Calculated properties

formula, symmetry, case, functional, remark, result
otherwise hydrogen-covered silicon (001)-(2×1) surface with SB steps in the rebonded configuration, -, "reaction SiH4(g) → SiH3* + H* (dissociative adsorption) at the two atoms of the upper terrace's last dimer (bare Si and bare Si), A = 4.73 nm² per surface cell", transition-state theory on HSE06-D3(BJ)//r2SCAN+rVV10, r2SCAN+rVV10 missed its lab check on barriers, "log10 of the rate constant of crossing the barrier in s⁻¹ (from the adsorbed state, 800 °C) 9.8"
unsupported (111) nanosheet comprising 3 cationic layers of orthorhombic Pbcn-HfO2, -, "hkl relative to a 4.9 Å × 5.7 Å × 5.2 Å cell, unpassivated", one-shot HSE06 on r2SCAN+rVV10 orbitals and geometries, not checked against measurements; it may have no barrier to the lower form; only metastable; the k-mesh can miss a band edge, ionisation energy (mean of both faces) 7.79 eV; electron affinity (mean of both faces) 2.13 eV; theoretical band gap (counting any surface states) 5.7 eV
oxidation of the Ge–Ge bond in the Ge model cluster GeH(GeH3)(OH)-GeH3 by aqueous H2O2, -, "extra explicit H2O: 3, etchant: 1 mol/L, reaction type: multistep oxidation", PBE0-D3(BJ)/SMD//B3LYP-D4, this method missed its lab check; the change with temperature is unreliable; ωB97M-V's barriers for Ge and SiGe are far above those from measured etch rates, "log10 of the Eyring rate per bond in s⁻¹ (80 °C, 1 mol/L of etchant) -9.4"
In(EtCp) adsorbed on α-cristobalite SiO2(101) with 4.9 single silanols per nm², -, "adsorbed without dissociation, 0.61/nm²", r2SCAN+rVV10, -, shortest nonbonded distance from adsorbate C to surface H 2.09 Å; largest change in In-C bond length on adsorption 0.017 Å
reaction Ru(Me-amd)2* + H* → Ru(Me-amd)* + HMe-amd* on Ru(10-11), -, "HMe-amd: N,N'-dimethylacetamidine, Me-amd: N,N'-dimethylacetamidinate", optB88-vdW//rev-vdW-DF2, "the same calculation in rev-vdW-DF2 missed its lab check; the saddle is only one stage's, and another may be higher; DFT didn't follow the whole path", activation barrier from the separately adsorbed reactants 2.25 eV
"amorphous mixed oxide of indium, gallium and zinc in the atomic proportions 2:1:2", -, "In atom (neighbours O at 2.15, 2.15, 2.15, 2.16 and 2.17 Å; nearest metal Zn at 2.94 Å; 4.52 Å from the defect) at an O vacancy holding one H (charge 0; as H on metal; the missing O was bonded to 2 In and 1 Zn; nearest metals Zn at 1.8 Å, In at 2.1 Å, In at 2.4 Å, Zn at 2.9 Å and Ga at 3.6 Å)", HSE06 on r2SCAN geometries, a learned potential made the glass; this form is never the stable one in HSE06, net s spin on the atom (in its PAW sphere) 0.002 electrons; net p spin on the atom (in its PAW sphere) 0.000 electrons; net d spin on the atom (in its PAW sphere) 0.001 electrons
gas-phase dissociative electron attachment e⁻ + InMe2(NEt2) → InMe2⁻ + NEt2, -, -, ωB97M-V//ωB97X-D3(BJ), not checked against measurements, thermochemical threshold energy at 0 K 1.43 eV
TiRu, Pm-3m, "H diffusing interstitially, highest saddle point along the three-dimensional migration path, H adjacent to 1 Ru and 2 Ti", r2SCAN, "rough, from a coarse k-mesh", relaxation volume 3.7 Å³